In₃Sc₂YN₆ (Cm)
functional: PET-OMat-S (machine-learned potential)
frequency of the lowest Γ-point optical mode (negative values denote imaginary frequencies): 98.21 cm-1

GePb₃C₃Sn (R3m)
functional: PBEsol
density ρ: 8.560 g cm⁻³
mean distance to the closest neighbouring atom: 2.297 Å
lattice parameter along the a axis: 3.583 Å
c-axis length: 44.44 Å
mean distance between the Pb site and its first-shell neighbors: 2.268 Å

Ta₂PbO₆ (R3)
functional: MACE-MPA-0 (machine-learned potential)
heat of formation: -2.7 eV atom⁻¹

Cr₂MgSi₂O₈ (P-3c1)
functional: PBE+U
magnetization M: 0.5 μB per atom

ordered Hg₀.₅Zn₀.₅S₀.₅Se₀.₅ (R3m), at 4 GPa
functional: optB88-vdW
volume: 23 A^3/atom

Ga2SbI (P-6m2)
functional: r2SCAN+rVV10
electronic DOS in a window of about ±0.2 eV centered on the Fermi energy: 0.403 states/eV per atom

ordered Ti₀.₅Hf₀.₅O₂ (F-43m), biaxially strained by +0.5% in the (001) plane
functional: LDA
volume: 26 A^3/atom

orthorhombic SnSe (Pnma), uniaxial strain ∥ [100]: +1.5%
functional: LAK
remark: doubtful: the k-points may have missed a band edge, or a crossing of bands
average electron effective mass: 0.23 mₑ